Computed values

HSE06 gives Cu2TiO3 (Cm) a calculated least direct gap of 2.54 eV.
RPBE gives a (001)-oriented Sc4SeS4 surface (I4/m, #87) (remark: on (001), next to Sc and Se) a barrier to splitting gaseous H2 in RPBE of 1.78 eV, a transition-state energy for splitting H2 in RPBE of 1.78 eV and an energy of H2's fragments side by side in RPBE of 1.73 eV.